Computed values

Free holes in K2CdCr2O8·2H2O (P-1) was studied in HSE06 + SOC, where its thermopower S with 1e+18 carriers/cm³ at 900 K equals 768 uV/K, its thermopower S with 1e+19 carriers/cm³ at 900 K equals 570 uV/K, its thermopower S with 1e+20 carriers/cm³ at 900 K equals 372 uV/K and its thermopower S with 1e+21 carriers/cm³ at 900 K equals 179 uV/K. Within r²SCAN, BiRhS (P213) is found to have a highest polar LO phonon frequency of 312 1/cm. B2NiTa (Pnma) was studied in r²SCAN, where its B a-axis RMS displacement at 298 K equals 0.062 Å, its √⟨u_b²⟩ of B at 298 K equals 0.059 Å and its √⟨u_c²⟩ of B at 298 K equals 0.062 Å. Within r2SCAN+U and HSE06, VO2 (P-1) is found to have a highest polar LO phonon frequency of 967 1/cm. Within r²SCAN, CaCuN (P42/mmc) is found to have a root-mean-square displacement of Ca along one axis at 0 K of 0.047 Å, a root-mean-square displacement of Cu along one axis at 0 K of 0.045 Å and a root-mean-square displacement of N along one axis at 0 K of 0.061 Å. Within r2SCAN+U, BaNiNpO6 (C2) is found to have a phonon free energy Fph(50 K) of 58 meV atom⁻¹, a phonon free energy Fph(100 K) of 55 meV atom⁻¹, a phonon free energy Fph(200 K) of 43 meV atom⁻¹, a phonon free energy Fph(298 K) of 22 meV atom⁻¹, a phonon free energy Fph(600 K) of -78 meV atom⁻¹ and a phonon free energy Fph(1000 K) of -268 meV atom⁻¹. Ag3LiO2 (Ibam) (at T = 300 K) was studied in r²SCAN, where its median vg (heat carriers, lowest-κ direction) equals 1.0 km s⁻¹ and its median phonon scattering time for heat-carrying modes in the direction of poorest heat conduction equals 5.3 ps. Within r2SCAN + SOC, free holes in Ag2CaGeSe4 (I222) (remark: The undoped crystal's own electrons and holes change the coefficient by 10 μV/K or more up to 10¹⁸ per cm³ at 300 K, up to 10¹⁹ at 600 K and up to 10¹⁹ at 900 K, and the second set's often at heavier doping and lower temperature too. Those values hang on the gap, and on giving electrons and holes the same relaxation time. r2SCAN usually makes a gap too narrow. HSE06 gives these bands a gap of 0.63 eV) is found to have a thermopower S with 1e+18 carriers/cm³ at 900 K of 9 uV/K, a thermopower S with 1e+19 carriers/cm³ at 900 K of 89 uV/K and a thermopower S with 1e+20 carriers/cm³ at 900 K of 144 uV/K.